DFT results

TASK predicts that an O-vacancy defect near the Hf0.5Zr0.5O2(100) (orthorhombic)/Al2O3 (amorphous) interface (3.4 Å into the amorphous Al2O3 from interface 1, at a site bonded to 3 Al) (remark: one site in one model; shallow levels aren't counted; the defect moves or rebonds away from this site; a lower structure may be missing) has a lowest-formation-energy charge state at the VBM of orthorhombic Hf0.5Zr0.5O2 of 2 e and a lowest-energy charge state with the Fermi level at the conduction-band minimum of orthorhombic Hf0.5Zr0.5O2 of 0.00 e.

HSE06 predicts that hafnium on the silicon site near the interface of o-Hf0.5Zr0.5O2(100) on a-SiO2 (1.2 Å into the amorphous SiO2 from interface 2, at a site bonded to 4 O) (remark: one site in one model; shallow levels aren't counted; its rebonding leaves an atom further out short of a bond) has a lowest-formation-energy charge state at the VBM of orthorhombic Hf0.5Zr0.5O2 of 2 e and a lowest-energy charge state with the Fermi level at the conduction-band minimum of orthorhombic Hf0.5Zr0.5O2 of 0.00 e.